Simulation summary

substitutional Si_(1−x)Bi_x (Fd-3m, x = 3.12%, [Bi] = 1.5×10²¹ cm⁻³) (periodic neutral impurities, r2SCAN lattice of the undoped host, spin-orbit coupling neglected) was studied in HSE06 on r2SCAN geometries (remark: not checked against measurements), where its ratio of free-electron concentration to dopant concentration equals 1 and its calculated band gap of the pristine host equals 1.142 eV.
Within TASK, an O vacancy with 2 La occupying the place of 2 neighboring Hf in the interfacial region of amorphous HfO2 on amorphous In2O3 (0.0 Å into the a-HfO2 from interface 1) (remark: one site in one model; shallow levels aren't counted; the defect moves or rebonds away from this site) is found to have a thermodynamically stable charge state with EF at the valence band maximum of amorphous In2O3 of 2 e and a stable charge state with the Fermi level at the conduction band minimum of a-In2O3 of 0.00 e.
Within ωB97M-V//ωB97X-D3(BJ), the gas-phase dissociation Ta(SiH3)F4⁺ (rearranged) → Ta(SiH3)F3⁺ + F (remark: not checked against measurements) is found to have a ΔE_diss(0 K) of 4.88 eV.
Within RPBE-D3//r2SCAN+rVV10, EtCOOH adsorbed on dried amorphous SiO2, with strained, exposed Si and 1.4 free OH per nm² (coverage 0.69 per nm², intact) (remark: the same calculation in r2SCAN+rVV10 missed its lab check; one small patch, and a learned potential made the glass; the surface is metastable, as it has a lower form; at best metastable, as a reacted form is lower in r2SCAN+rVV10) is found to have a ΔE_ads (negative means binding) of -1.32 eV.
Within DFT-r2SCAN, transjordanite (dinickel phosphide) is found to have an a of 5.811 angstrom and a lattice parameter c of 3.351 angstrom. When it is measured, a = 5.88, c = 3.36 Å (C22).
Within DFT-PBEsol, gadolinium–cerium co-doped tetragonal ZrO2 (P42/nmc), on 12.5% and 6.25% of cation sites respectively, with 3.12% of O sites vacant as compensation (zero pressure, one Zr26Gd4Ce2O62 SQS) (remark: the same calculation in r2SCAN+rVV10 missed its lab check) is found to have a ΔE vs. monoclinic (P2_1/c) of -30.6 meV per formula unit.
Within DFT-r2SCAN, an O atom (bonded to 1 In and 2 Ga; 2.83 Å from the defect) at interstitial H (charge -1; as a hydroxyl; nearest metals Zn at 2.2 Å, In at 2.5 Å, In at 2.6 Å, Ga at 2.7 Å and Zn at 2.7 Å) in non-crystalline In–Ga–Zn oxide with [In]:[Ga]:[Zn] = 2:2:1 (remark: not checked against measurements; a learned potential made the glass; metals trap two of the electrons, and in HSE06 such forms are almost never as stable as charge +1; includes a lasting rearrangement of the glass; without the cell's charged background, about 0.2 eV higher per unit of positive charge; with the core hole its sign may differ) is found to have an initial-state contribution to the O 1s binding energy shift from the average over O atoms in the defect-free film of 0.23 eV and an initial-state oxygen 1s core-electron binding energy minus that of the same atom without the defect of 0.10 eV.
a single W adatom at a close-packed step of Cu(100) was studied in RPBE (remark: the adatom is metastable, as it's lower once it enters or rearranges the surface; functionals disagree on its spin), where its ΔE(terrace → step foot) equals -0.625 eV.
Within rev-vdW-DF2, BCl* → B* + Cl* on Ru(0001) (remark: not checked against measurements) is found to have a reaction energy with each species adsorbed separately of -0.36 eV.
the aqueous cleavage of the Sn-O bond of Sn(OH)3-OIn(OH)2(H2O) (a cluster model of an oxide of In, Ga, Zn or Sn, such as IGZO or ITO) by HF2⁻ (3 added explicit waters, c(etchant) = 1 mol/L, via initial addition of the new group to the metal) was studied in ωB97M-V/C-PCM//B3LYP-D4 (remark: this method missed its lab check; includes the metal's uptake of water; the metal may hold too few waters; forms with a further bridge, which can be much lower, were left out), where its Gibbs free energy of the product complex relative to the separated reactants at 25 °C equals -118.2 kJ mol⁻¹.
An O atom (bonded to 1 Ga and 3 Zn at 1.90 to 2.03 Å) in non-crystalline In–Ga–Zn oxide with [In]:[Ga]:[Zn] = 1:1:2 (defect-free, melt-quenched sample 3) was studied in LAK on r2SCAN geometries (remark: such values missed their lab check; a learned potential made the glass), where its C_Q(¹⁷O) equals -1.05 MHz.
Within r2SCAN ΔSCF on r2SCAN+rVV10 geometries, a Cl atom (in ClMoO2; bonded to Mo) of the adsorbed product of the step MoO2Cl2 → MoO2Cl* + Cl* on bare monoclinic HfO2(-111) (coverage 0.76 per nm²) (remark: its lab check passed, but had no case like this; the product may have lower forms) is found to have a binding energy Eb of the chlorine 2p3/2 level with respect to the vacuum level of the surface without adsorbates (calibrated to one measured line) of 204.92 eV.
Within rev-vdW-DF2, CCCCC adsorbed on the Al-terminated RuAl(100) surface (remark: this method missed its lab check) is found to have a formation energy with CH4(g) and H2(g) as reference states of 9.37 eV.
Within HSE06 on r2SCAN geometries, F-43m SiGe with [In_Si] = 1.5×10²¹ cm⁻³ (6.25% of Si sites) (long-range-ordered alloy, regularly spaced neutral dopants, constrained to the pristine r2SCAN cell, no SO coupling) (remark: not checked against measurements; the mass is rough, as the band is strongly mixed) is found to have a ratio of doped to pristine band group velocity at the Fermi level, with supercell folding corrected for of 0.99.
molybdenum [Im-3m] was studied in PBEsol on rescaled r2SCAN geometries (remark: not checked against measurements), where its ballistic conductance per cross-sectional area of the bulk crystal for [1-1-1] transport at 300 K equals 1.29 ×10¹⁵ S/m².
Within r2SCAN+rVV10, hydroxylated m-ZrO2(-111) (4.5 bridging OH nm⁻²) after exchange of 4.5 OH nm⁻² for Br (periodic surface cell, 1.33 nm² in area) is found to have a ΔE_vac vs. the unmodified surface (referenced to the potential deep in the slab) of 1.67 eV.
Within transition-state theory on HSE06-D3(BJ)//r2SCAN+rVV10, the etch step CHF3(g) → CF2 (near the surface, with no covalent bond to it) + F (on 1 Al) + H (on 1 O) (CHF3 breaking its C-F bond) on clean α-Al2O3(0001) (periodic surface cell, 1.37 nm² in area) (remark: not checked against measurements) is found to have a common logarithm of the reaction frequency per free site in s⁻¹ at 250 °C, gas supplied at 1 Torr of 2.8, a common logarithm of the reaction frequency per free site in s⁻¹ at 600 °C, gas supplied at 1 Torr of 2.5, a log10 of the rate coefficient in s⁻¹ for crossing the activation barrier from the adsorbed state, 25 °C of 3.4, a log10 of the rate coefficient in s⁻¹ for crossing the activation barrier from the adsorbed state, 250 °C of 7.3 and a log10 of the rate coefficient in s⁻¹ for crossing the activation barrier from the adsorbed state, 600 °C of 9.5.
One F atom captured by the Al monovacancy in titanium aluminide [P4/mmm] (F adjacent to 4 Ti, relative to the defect-free crystal and gas-phase F2, pure Al as reservoir for the removed Al) was studied in PBEsol on rescaled r2SCAN geometries (remark: not checked against measurements; run without spin, though r2SCAN would give the crystal moments), where its solution energy without ZPE correction equals -1.00 eV and its solution energy including r2SCAN zero-point energy equals -0.97 eV.
a stack of amorphous SiO2 on rutile SnO2(101) (IF2) was studied in DFT-r2SCAN (remark: one small model of the interface; the same calculation in HSE06 missed its lab check), where its valence band offset (VBM of rutile SnO2 less that of amorphous SiO2) equals 0.40 eV and its conduction band offset (CBM of amorphous SiO2 less that of rutile SnO2) equals 4.18 eV.
the gas-phase dissociation SiCl2(NHtBu)⁺ → SiCl2⁺ + NHtBu was studied in ωB97M-V//ωB97X-D3(BJ) (remark: not checked against measurements), where its ΔE_diss(0 K) equals 5.50 eV.
the reaction HI* + O* → OH* + I* on Si-terminated CoSi2(111) was studied in optB88-vdW//rev-vdW-DF2 (remark: the same calculation in rev-vdW-DF2 missed its lab check), where its E_act vs. separately adsorbed reactants equals 0.06 eV.
Within DLPNO-CCSD(T)/CBS//B3LYP-D4 plus ωB97M-V/SMD solvation, the aqueous reaction HOOCCOOH + Zn(OH)(OGa(OH)2(H2O))(H2O)2 → Ga(OH)2(OC(O)(C(O)(OH)))(H2O) + Zn(OH)2(H2O)2 (undissociated molecules at 1 mol/L in pure water, no explicit solvent) (remark: checked against only a few measurements) is found to have a Gibbs free energy of reaction at 25 °C of 38.5 kJ mol⁻¹.
an isolated pair of neutral Be and Ca atoms (lowest electronic state found, relative to the separate atoms) was studied in scalar-relativistic Hartree-Fock (remark: not checked against measurements), where its interaction energy ΔE_int at 2.2 Å equals 1.507 eV, its interaction energy ΔE_int at 2.4 Å equals 0.844 eV, its interaction energy ΔE_int at 2.6 Å equals 0.489 eV and its interaction energy ΔE_int at 2.8 Å equals 0.161 eV.
an intermediate of the gas-phase ligand exchange Ru(MeCp)2 + AlH3 → RuH(MeCp) + AlH2(MeCp) (S = 0, new bonds formed and old bonds not yet broken) was studied in ωB97X-D3(BJ), where its relative entropy at 298 K and 1 bar (vs. separated reactants) equals -152.1 J/(mol K), its Ru–Al bond length (additional bond between the reactants) equals 2.38 angstrom, its order of the additional ruthenium-aluminum bond between the two reacting species from Mayer analysis equals 0.58, its Ru–H bond length (additional bond between the reactants) equals 1.69 angstrom, its order of the additional ruthenium-hydrogen bond between the two reacting species from Mayer analysis equals 0.46 and its Hirshfeld partial charge summed over the first reactant's atoms equals 0.00 e.
O vacancy in amorphous In–Ga–Zn–O with a cation ratio In:Ga:Zn of 2:1:2 (structure 3, 161 atoms per cell, EF = EC, μ = ½E(O2)) was studied in HISS (remark: a learned potential made the glass; not checked against measurements), where its formation energy of the energetically most favourable site, charge +2 equals 2.94 eV and its formation energy of the energetically most favourable site, charge 0 equals 2.80 eV.
Mo on Al's site in wurtzite AlN [P63mc] was studied in DFT-HSE06, where its nearest-neighbour Mo–N distance, charge state 0 equals 2.04 angstrom, its off-center distance of the Mo dopant, charge state 0 equals 0.15 angstrom, its nearest-neighbour Mo–N distance, charge state -1 equals 2.09 angstrom, its off-center distance of the Mo dopant, charge state -1 equals 0.11 angstrom, its nearest-neighbour Mo–N distance, charge state -2 equals 2.16 angstrom and its off-center distance of the Mo dopant, charge state -2 equals 0.19 angstrom.
AuTe2I [Pmma] (r2SCAN structure, axes b < c < a) was studied in DFT-PBEsol (remark: without dispersion, so weakly bound layers or chains may lie too far apart; its Fermi surface is small, so slight doping could change this greatly), where its product of bulk resistivity and electron mean free path for current along a, with constant mean free path equals 345 ×10⁻¹⁶ Ω m², its ρ₀λ product along b (constant mean free path approximation) equals 107 ×10⁻¹⁶ Ω m², its resistivity–mean free path product for transport along c, constant-λ approximation equals 189 ×10⁻¹⁶ Ω m² and its ρ0λ from the directionally averaged conductivity in the constant-mean-free-path approximation equals 171 ×10⁻¹⁶ Ω m².
Within RPBE on r2SCAN+rVV10 geometries, one Co atom on free-standing graphene with a divacancy whose 4 rim atoms are each terminated by one H (remark: not checked against measurements; assumes that the spin changes freely) is found to have a permeation barrier across the sheet, referenced to the lowest-energy site of 1.37 eV.
Within r2SCAN+rVV10//rev-vdW-DF2, the reaction SiBrCl* → SiBr* + Cl* on Si-terminated Mo3Si(110) (remark: the same calculation in rev-vdW-DF2 missed its lab check) is found to have an ETS − EIS, with the adsorbed reactant as initial state of 0.54 eV.
tetragonal (P42/nmc) Hf0.5Zr0.5O2 with Ga on 6.25% of the cation sites, Sc on 6.25% of the cation sites and compensating vacancies on 3.12% of the O sites (stress-free, one quasi-random Hf14Zr14Ga2Sc2O62 cell) was studied in r2SCAN+rVV10, where its average volume per cation equals 32.70 Å^3.
Within CCSD(T)//ωB97X-D3(BJ), the dissociation of PbOF into PbF and O in the gas phase (remark: not checked against measurements) is found to have a bond strength (BDE, 0 K) of 2.67 eV.
the gas-phase dissociation MoO2Cl(NMe2)⁺ → MoOCl(NMe2) + O⁺ was studied in ωB97M-V//ωB97X-D3(BJ) (remark: not checked against measurements; a ground state's spin is unsure), where its ΔE_diss(0 K) equals 10.99 eV.